Simulation summary

Ca2NiO6Ti [R-3] by r²SCAN+U -> rms displacement of O along c at 298 K 0.095 angstrom, root-mean-square displacement of oxygen perpendicular to the c axis at 298 K 0.082 angstrom
HNaO4SiZn [P212121] by r²SCAN -> rms displacement of Na along the a axis at 298 K 0.120 angstrom, root mean square displacement (RMSD) of Na along the crystallographic b axis at 298 K 0.139 angstrom, rms displacement of Na along c at 298 K 0.136 angstrom, rms displacement of Zn along the a axis at 298 K 0.092 angstrom, root mean square displacement (RMSD) of Zn along the crystallographic b axis at 298 K 0.090 angstrom, rms displacement of Zn along c at 298 K 0.089 angstrom
CaAl2Si2-type As2BaMg2 [P-3m1] by r²SCAN+rVV10 -> rms displacement of Ba along c at 298 K 0.095 angstrom, root-mean-square displacement of barium perpendicular to the c axis at 298 K 0.094 angstrom, rms displacement of Mg along c at 298 K 0.094 angstrom, root-mean-square displacement of magnesium perpendicular to the c axis at 298 K 0.100 angstrom, rms displacement of As along c at 298 K 0.086 angstrom, root-mean-square displacement of arsenic perpendicular to the c axis at 298 K 0.087 angstrom
Cu2O3Sr [Cmmm] by r²SCAN -> rms displacement of Sr along the a axis at 298 K 0.075 angstrom, root mean square displacement (RMSD) of Sr along the crystallographic b axis at 298 K 0.086 angstrom, rms displacement of Sr along c at 298 K 0.081 angstrom, rms displacement of Cu along the a axis at 298 K 0.063 angstrom, root mean square displacement (RMSD) of Cu along the crystallographic b axis at 298 K 0.062 angstrom, rms displacement of Cu along c at 298 K 0.105 angstrom
Ca2MgO6Ru [P21/c] by r²SCAN -> rms displacement of Ca along the a axis at 298 K 0.087 angstrom, root mean square displacement (RMSD) of Ca along the crystallographic b axis at 298 K 0.083 angstrom, rms displacement of Ca along c at 298 K 0.087 angstrom, rms displacement of Mg along the a axis at 298 K 0.071 angstrom, root mean square displacement (RMSD) of Mg along the crystallographic b axis at 298 K 0.070 angstrom, rms displacement of Mg along c at 298 K 0.069 angstrom
AlLa3S6 [Cmc21] by r²SCAN+rVV10 -> rms displacement of S along the a axis at 298 K 0.099 angstrom, root mean square displacement (RMSD) of S along the crystallographic b axis at 298 K 0.101 angstrom, rms displacement of S along c at 298 K 0.096 angstrom
Na2O7Se2 [P-1] by r²SCAN -> rms displacement of O along the a axis at 298 K 0.141 angstrom, root mean square displacement (RMSD) of O along the crystallographic b axis at 298 K 0.143 angstrom, rms displacement of O along c at 298 K 0.132 angstrom
Ca3Si2O7 [P21/c] by r²SCAN -> rms displacement of Ca along the a axis at 298 K 0.087 angstrom, root mean square displacement (RMSD) of Ca along the crystallographic b axis at 298 K 0.088 angstrom, rms displacement of Ca along c at 298 K 0.080 angstrom, rms displacement of Si along the a axis at 298 K 0.068 angstrom, root mean square displacement (RMSD) of Si along the crystallographic b axis at 298 K 0.069 angstrom, rms displacement of Si along c at 298 K 0.072 angstrom
Zr3Ni4Bi2Sb2 [I-42m] by r²SCAN -> rms displacement of Sb along c at 298 K 0.078 angstrom, root-mean-square displacement of antimony perpendicular to the c axis at 298 K 0.064 angstrom
Bi4S3Se3 [Pmc21] by r²SCAN+rVV10 -> rms displacement of Bi along the a axis at 298 K 0.115 angstrom, root mean square displacement (RMSD) of Bi along the crystallographic b axis at 298 K 0.124 angstrom, rms displacement of Bi along c at 298 K 0.127 angstrom, rms displacement of Se along the a axis at 298 K 0.108 angstrom, root mean square displacement (RMSD) of Se along the crystallographic b axis at 298 K 0.110 angstrom, rms displacement of Se along c at 298 K 0.112 angstrom
Ag2GaInS4 [I-4] by r²SCAN -> rms displacement of S along c at 298 K 0.128 angstrom, root-mean-square displacement of sulfur perpendicular to the c axis at 298 K 0.117 angstrom
warwickite-type BGaMgO4 by r²SCAN -> rms displacement of Mg along the a axis at 298 K 0.067 angstrom, root mean square displacement (RMSD) of Mg along the crystallographic b axis at 298 K 0.071 angstrom, rms displacement of Mg along c at 298 K 0.076 angstrom, rms displacement of Ga along the a axis at 298 K 0.063 angstrom, root mean square displacement (RMSD) of Ga along the crystallographic b axis at 298 K 0.062 angstrom, rms displacement of Ga along c at 298 K 0.065 angstrom
BaO4Y2 [Pnma] by r²SCAN -> rms displacement of O along the a axis at 298 K 0.084 angstrom, root mean square displacement (RMSD) of O along the crystallographic b axis at 298 K 0.077 angstrom, rms displacement of O along c at 298 K 0.084 angstrom
SmBO3 [P-1] by r²SCAN -> rms displacement of O along the a axis at 298 K 0.088 angstrom, root mean square displacement (RMSD) of O along the crystallographic b axis at 298 K 0.085 angstrom, rms displacement of O along c at 298 K 0.084 angstrom
Ba6N6ORu2 [R-3] by r²SCAN -> rms displacement of N along c at 298 K 0.132 angstrom, root-mean-square displacement of nitrogen perpendicular to the c axis at 298 K 0.108 angstrom
DyP5 [P21/m] by r²SCAN -> rms displacement of Dy along the a axis at 298 K 0.087 angstrom, root mean square displacement (RMSD) of Dy along the crystallographic b axis at 298 K 0.075 angstrom, rms displacement of Dy along c at 298 K 0.074 angstrom, rms displacement of P along the a axis at 298 K 0.086 angstrom, root mean square displacement (RMSD) of P along the crystallographic b axis at 298 K 0.081 angstrom, rms displacement of P along c at 298 K 0.081 angstrom
HoRbSe2 [R-3m] by r²SCAN+rVV10 -> rms displacement of Rb along c at 298 K 0.113 angstrom, root-mean-square displacement of rubidium perpendicular to the c axis at 298 K 0.132 angstrom, rms displacement of Ho along c at 298 K 0.098 angstrom, root-mean-square displacement of holmium perpendicular to the c axis at 298 K 0.088 angstrom, rms displacement of Se along c at 298 K 0.095 angstrom, root-mean-square displacement of selenium perpendicular to the c axis at 298 K 0.094 angstrom
Ca2BiMnO6 [Cmc21] by r²SCAN+U -> rms displacement of Mn along the a axis at 298 K 0.089 angstrom, root mean square displacement (RMSD) of Mn along the crystallographic b axis at 298 K 0.083 angstrom, rms displacement of Mn along c at 298 K 0.072 angstrom, rms displacement of O along the a axis at 298 K 0.105 angstrom, root mean square displacement (RMSD) of O along the crystallographic b axis at 298 K 0.110 angstrom, rms displacement of O along c at 298 K 0.096 angstrom
CoGaGe [P4/nmm] by r²SCAN -> rms displacement of Co along c at 298 K 0.076 angstrom, root-mean-square displacement of cobalt perpendicular to the c axis at 298 K 0.070 angstrom, rms displacement of Ga along c at 298 K 0.066 angstrom, root-mean-square displacement of gallium perpendicular to the c axis at 298 K 0.080 angstrom, rms displacement of Ge along c at 298 K 0.063 angstrom, root-mean-square displacement of germanium perpendicular to the c axis at 298 K 0.074 angstrom
CoCrF6 [P-1] by r²SCAN+U -> rms displacement of Co along the a axis at 298 K 0.075 angstrom, root mean square displacement (RMSD) of Co along the crystallographic b axis at 298 K 0.074 angstrom, rms displacement of Co along c at 298 K 0.069 angstrom, rms displacement of Cr along the a axis at 298 K 0.073 angstrom, root mean square displacement (RMSD) of Cr along the crystallographic b axis at 298 K 0.072 angstrom, rms displacement of Cr along c at 298 K 0.068 angstrom
Bi2BrErO4 [P4/mmm] by r²SCAN -> rms displacement of Br along c at 298 K 0.129 angstrom, root-mean-square displacement of bromine perpendicular to the c axis at 298 K 0.115 angstrom
GeSb2Te4 [R3m] by r²SCAN+rVV10 -> rms displacement of Ge along c at 298 K 0.129 angstrom, root-mean-square displacement of germanium perpendicular to the c axis at 298 K 0.123 angstrom, rms displacement of Sb along c at 298 K 0.148 angstrom, root-mean-square displacement of antimony perpendicular to the c axis at 298 K 0.117 angstrom, rms displacement of Te along c at 298 K 0.116 angstrom, root-mean-square displacement of tellurium perpendicular to the c axis at 298 K 0.110 angstrom
C4H8MnN2O6 [C2/c] by r²SCAN+U+rVV10 -> rms displacement of N along the a axis at 298 K 0.229 angstrom, root mean square displacement (RMSD) of N along the crystallographic b axis at 298 K 0.160 angstrom, rms displacement of N along c at 298 K 0.197 angstrom, rms displacement of H along the a axis at 298 K 0.311 angstrom, root mean square displacement (RMSD) of H along the crystallographic b axis at 298 K 0.184 angstrom, rms displacement of H along c at 298 K 0.267 angstrom
CaO6Ti2Zn [C2/c] by r²SCAN -> rms displacement of Ti along the a axis at 298 K 0.077 angstrom, root mean square displacement (RMSD) of Ti along the crystallographic b axis at 298 K 0.079 angstrom, rms displacement of Ti along c at 298 K 0.069 angstrom, rms displacement of O along the a axis at 298 K 0.097 angstrom, root mean square displacement (RMSD) of O along the crystallographic b axis at 298 K 0.103 angstrom, rms displacement of O along c at 298 K 0.092 angstrom